Calculated properties

Crystal, Space group, Method, Remark, ΔH_f [eV per atom]
Ra4TeSeF4, "Cmmm, No. 65", r²SCAN+rVV10, -, -3.32
ordered Sn0.4375Si0.5625, "R3m, No. 160", LDA, doubtful: it includes the strain energy of another functional's geometry, 0.18
BaNi3Ag2, P6/mmm, RPA@r²SCAN, -, 0.10
TiBaLi2O4, "I-42m, No. 121", HSE06, -, -2.79
Pt3STe3Se2, "R3, No. 146", SCAN+rVV10, -, -0.49
Au2CuLa4Ge, "Pmm2, No. 25", PBEsol, -, -0.62
Al2SrBa2As4, "C2/m, No. 12", r²SCAN+D3(BJ)-ATM, -, -1.16
Ga3Pt3Zr2Hf, "Amm2, No. 38", BEEF-vdW, -, -0.91
ZrNa2As2, "P-3m1, No. 164", PBEsol+SOC, -, -0.59
Al5In2As4P3, "R3m, No. 160", r²SCAN, -, -0.56
Ir2CuZn4, Cmmm, PBEsol, -, -0.20
Pt4Mg3In5, P-43m, PET-OMat-S (machine-learned potential), -, -0.57
Al6PAs4Sb, "Pmm2, No. 25", r²SCAN, -, -0.56
RuVNb, "I4mm, No. 107", r²SCAN, -, -0.26
BiSb3Te4S2, "Pm, No. 6", LDA, -, -0.24
Na2CdThTe4, P2/m, MS0, doubtful: it includes the strain energy of another functional's geometry, -0.93